Task: estimate the TM result for PtRhCu₂ intermetallic in No. 225.
Answer: heat of formation 0.03 eV per atom

Task: estimate the PET-OMat-S (machine-learned potential) result for Fe₄SbAs in No. 74.
Answer: heat of formation 0.04 eV per atom

Q: What does HSE give for Nb2Ru2CN in Pm?
A: The heat of formation is -0.26 eV per atom.

Task: estimate the OFR2 result for In2Ga2N3As in P3m1.
Answer: heat of formation -0.21 eV per atom

Q: What does r2SCAN+SOC give for the cesium lithium gold bromide CsLi₂Au₃Br₆ in No. 12?
A: The heat of formation is -1.00 eV per atom.

Task: estimate the r²SCAN result for the cobalt bismuth oxide CoBi₂O₆ in No. 162.
Answer: heat of formation -0.86 eV per atom

Task: estimate the r²SCAN result for Y₃O₄I in No. 123.
Answer: heat of formation -3.47 eV per atom

Task: estimate the PET-OMat-S (machine-learned potential) result for Mg₂NiAu₃ intermetallic in No. 166.
Answer: heat of formation -0.31 eV per atom

Q: What does GGA-PBEsol give for dolomite-type MgSrC₂O₆?
A: The heat of formation is -2.25 eV per atom.

Q: What does rSCAN give for GaIn₃P₂Sb₂ in No. 25?
A: The heat of formation is -0.25 eV per atom.

Q: What does r²SCAN give for the niobium titanium germanide NbTi₃Ge₂ in No. 107?
A: The heat of formation is -0.61 eV per atom.

Q: What does r2SCAN+SOC give for the vanadium germanide V₇Ge in No. 200?
A: The heat of formation is -0.21 eV per atom.

Q: What does mBEEF give for GaInB₂Sb₄ in No. 38?
A: The heat of formation is 0.29 eV per atom.

Q: What does PET-OMat-S (machine-learned potential) give for InGaNSb in Pmn21 (remark: doubtful: it relaxed to a cell whose proportions differ from the given one's by over 8%)?
A: The heat of formation is -0.05 eV per atom.

Q: What does PET-OMat-S (machine-learned potential) give for RhTi₃ intermetallic in No. 221?
A: The heat of formation is -0.30 eV per atom.

Q: What does r2SCAN-L give for V₆Ge₂P in No. 189 (remark: doubtful: it includes the strain energy of another functional's geometry)?
A: The heat of formation is -0.45 eV per atom.

Task: estimate the PET-MAD-S 1.6 (machine-learned potential) result for Cd3STeSe in Cm.
Answer: heat of formation -0.69 eV per atom

Task: estimate the DFT-LDA result for HfV2C2 in Immm.
Answer: heat of formation -0.71 eV per atom

Q: What does MS2 give for CdAu₂SiSe₂Te₂ in No. 42 (remark: doubtful: it includes the strain energy of another functional's geometry)?
A: The heat of formation is -0.09 eV per atom.

Q: What does SCAN+rVV10 give for K2BaSrI6 in R3?
A: The heat of formation is -2.03 eV per atom.

Q: What does r2SCAN+rVV10 give for Ge4SSeTe2 in R-3m?
A: The heat of formation is -0.09 eV per atom.

Task: estimate the r2SCAN+D3(BJ) result for AlIn₂As₂Sb in No. 119.
Answer: heat of formation -0.34 eV per atom

Task: estimate the WC result for GaAlY₂O₄S₂ in No. 107.
Answer: heat of formation -2.76 eV per atom

Q: What does r²SCAN give for Sr₂CoIrIn₄ intermetallic in No. 38?
A: The heat of formation is -0.33 eV per atom.